| Crystal | Space group | Functional | Result |
|---|---|---|---|
| oP10-iron tetraboride | - | Meep, on r²SCAN | ER of the wire-grid polarizer (WGP) at 365 nm 29.2 dB; pass-axis transmittance of the wire grid at 365 nm 65 % |
| In<sub>3</sub>Te<sub>2</sub>S<sub>2</sub> | C2/m | r²SCAN+rVV10, from the Fermi surface | ⟨ħω_p⟩ 3.38 eV |
| ZnMnSnO<sub>4</sub> | P4<sub>1</sub>22 | DFT-r2SCAN | fully quasi-harmonic mean linear thermal expansivity at T = 300 K computed with r2SCAN 6.9 ppm/K; fraction of the positive contribution to thermal expansion canceled by modes with negative Grüneisen parameters at 300 K (r2SCAN) 4 %; r2SCAN thermoelastic relaxation strength Δ at 300 K 6.74 parts per thousand |
| Hg<sub>2</sub>In<sub>5</sub>Te<sub>2</sub> | Cmce | r²SCAN+rVV10 | E<sub>form</sub> -0.1 eV/atom |